Calculated properties

## hydroxylated m-HfO2(-111) (2.3 terminal OH/nm², 2.3 bridging OH/nm²), reaction O-[C3H9Si]* + HfCl4 → O-HfCl3* + [C3H9Si]Cl at a full inhibitor layer of (dimethylamino)trimethylsilane (bound by SiMe3(NMe2) + H* → SiC3H9* + C2H7N; 3.1 per nm²), less one molecule per cell,, A = 1.31 nm² per cell
rev-vdW-DF2//r2SCAN+rVV10 results
remark: not checked against measurements; the reference layer relaxed to a lower form
transition-state energy (relative to the separated reactants): -0.68 eV
activation barrier (from the adsorbed state): 1.29 eV
reaction energy (from the separated reactants to the adsorbed products): -1.42 eV
reaction energy (from the separated reactants to the separated products): -1.04 eV